Calculated properties

[rev-vdW-DF2] BH2OC(CF3)(CHC(CF3)(O))* on Rh(111) (remark: a bond is so stretched that an adsorbate may be little more than its pieces; some starts fell apart, so it may be short-lived): closest B(ads)–Rh(surf) contact = 2.09 Å, closest H(ads)–Rh(surf) contact = 1.62 Å, closest C(ads)–Rh(surf) contact = 2.07 Å, closest O(ads)–Rh(surf) contact = 2.17 Å, r(B–H) within the adsorbate = 1.36 Å, r(B–O) within the adsorbate = 1.42 Å